Computed values

## eta-Ti3N2
DFT-r2SCAN results
Bader volume averaged over Ti sites: 11.1 Å3
Bader volume averaged over N sites: 11.3 Å3

## Rb2CdCr2O8·2H2O (P-1)
DFT-r2SCAN results
me* (7° from [10−1]): 2.9 m₀
electron effective mass at 6° from the b axis: 7.4 m₀
me* (25° from [1−11]): 14 m₀

## FeAl3Si2 (Pbcn)
DFT-r2SCAN results
remark: metallic, and in good metals electrons carry most of the heat
κe (Wiedemann–Franz, 300 K): 9.9 W/(m·K)
K/μ: 1.42
longitudinal sound velocity vL: 8.06 km/s
transverse sound velocity: 4.86 km/s
mean sound speed: 5.37 km/s
TD: 660 K
minimum lattice thermal conductivity κ_min: 1.7 W/(m·K)

## NaSbF4 (P2_1/c)
r2SCAN+rVV10 results
elastic constant C46: -1.5 GPa